Simulation summary

formula & space group & case & theory & remark & result \\
\hline
SSeZn$_{2}$ & No. 156 & +3% biaxial strain in the (11-20) plane & r2SCAN & - & directional harmonic mean hole mass ⟨1/m$_{h}$*⟩⁻¹ 0.393 m_0; elastic strain energy 14.87 meV per atom; mean in-plane stress σ$_{∥}$ (positive = tensile) 3.766 GPa \\
cubic AlN & No. 216 & - & PW91 & - & directional harmonic mean hole mass ⟨1/m$_{h}$*⟩⁻¹ 0.659 m_0 \\
AsI$_{2}$NaSr$_{2}$ & No. 187 & - & PBEsol & - & directional harmonic mean hole mass ⟨1/m$_{h}$*⟩⁻¹ 1.014 m_0; Hill-averaged shear modulus G$_{H}$ 11.27 GPa; Hill Young's modulus E$_{H}$ 29.41 GPa; elastic stiffness coefficient c$_{11}$ 45.15 GPa; elastic stiffness coefficient c$_{12}$ 19.50 GPa \\
Cl$_{2}$NbS$_{2}$ & No. 12 & -3.6% uniaxial strain along [001], other dimensions held & PBE+D3(BJ) & - & directional harmonic mean hole mass ⟨1/m$_{h}$*⟩⁻¹ 1.919 m_0; elastic strain energy 3.373 meV per atom; uniaxial stress σ (positive in tension) -1.265 GPa \\
O$_{7}$ScSi$_{2}$Y & No. 5 & +2.4% biaxial strain in the (001) plane & r2SCAN+D3(BJ)-ATM & - & directional harmonic mean hole mass ⟨1/m$_{h}$*⟩⁻¹ 2.169 m_0 \\
AlLaO$_{6}$SnTi & No. 216 & -3.6% uniaxial strain along [001] & PBEsol & - & directional harmonic mean hole mass ⟨1/m$_{h}$*⟩⁻¹ 0.516 m_0; elastic strain energy 12.91 meV per atom; uniaxial stress σ (positive in tension) -10.43 GPa \\
BaHf$_{3}$O$_{9}$Sr$_{2}$ & No. 65 & on the lattice of BaSr2Ti3O9 & WC & doubtful & directional harmonic mean hole mass ⟨1/m$_{h}$*⟩⁻¹ 0.556 m_0 \\
AlGa$_{5}$N$_{6}$ & No. 8 & - & PBE & - & directional harmonic mean hole mass ⟨1/m$_{h}$*⟩⁻¹ 0.434 m_0 \\
Li2PbMgAsPO8 & P3 & - & PBEsol & doubtful & directional harmonic mean hole mass ⟨1/m$_{h}$*⟩⁻¹ 3.663 m_0 \\
ScInN2 & R-3m & - & LDA & - & directional harmonic mean hole mass ⟨1/m$_{h}$*⟩⁻¹ 0.395 m_0 \\
HfO$_{6}$Sr$_{2}$Ti & No. 38 & -1.5% biaxial strain in the (001) plane & LDA & - & directional harmonic mean hole mass ⟨1/m$_{h}$*⟩⁻¹ 1.473 m_0 \\
La2ScAlO6 & P21/c & - & PBEsol & doubtful & directional harmonic mean hole mass ⟨1/m$_{h}$*⟩⁻¹ 1.398 m_0 \\
AlLiS$_{2}$ & No. 160 & - & PBEsol & doubtful & directional harmonic mean hole mass ⟨1/m$_{h}$*⟩⁻¹ 0.839 m_0 \\
O$_{6}$Pb$_{2}$ScTa & No. 25 & -3% uniaxial strain along [100] & mBJ & doubtful & directional harmonic mean hole mass ⟨1/m$_{h}$*⟩⁻¹ 0.625 m_0 \\
MoSeTe & No. 187 & - & PBEsol & doubtful & directional harmonic mean hole mass ⟨1/m$_{h}$*⟩⁻¹ 0.990 m_0 \\
Rb2LiSbI6 & Fm-3m & - & r2SCAN & - & directional harmonic mean hole mass ⟨1/m$_{h}$*⟩⁻¹ 0.891 m_0 \\